{"formula": "AgLaYAl", "sg": "F-43m", "xc": "MS1", "heat of formation [eV per atom]": -0.36}
{"formula": "V3Ni2", "sg": "I4/mmm", "xc": "GGA-PBEsol", "calculated band gap E_g [eV]": 0.00}
{"formula": "ZnHfO3", "sg": "Amm2", "xc": "r²SCAN", "remark": "doubtful: two programs disagree under PBEsol; without LO-TO splitting", "ω_max(Γ) [cm⁻¹]": 793}
{"formula": "CaTe", "sg": "P63/mmc", "case": "at 1.5 GPa, started as wurtzite", "xc": "GGA-PBEsol", "ε_s": 8.1}
{"formula": "HfZrCSb", "sg": "P-6m2", "xc": "r²SCAN", "average DOS within approximately ±0.2 eV of the Fermi level [states/eV per atom]": 0.454}
{"formula": "Tl2InH3F6", "sg": "C2/m", "xc": "PET-MAD-S 1.6 (machine-learned potential)", "remark": "doubtful: the cell and its end members may not have kept one structure", "excess enthalpy over a mechanical mixture of R-3m TlHF2 and R-3m InHF2 [meV per atom]": 0.159}
{"formula": "Tl2PbGeBr6", "sg": "R3", "xc": "GGA-PBEsol", "compression modulus [GPa]": 23}
{"formula": "α-SnS", "case": "-1% uniaxial strain along [001]", "xc": "r²SCAN", "remark": "without LO-TO splitting", "ω_max(Γ) [cm⁻¹]": 295}